When Ga on Al's site next to Sc on Al's site in wurtzite AlN (P63mc) (charge 0) is calculated with DFT-r2SCAN (remark: such values missed their lab check), the initial-state ΔBE(N 1s) vs. defect-free crystal (single atom at r = 4.3 Å from defect center) is 0.29 eV.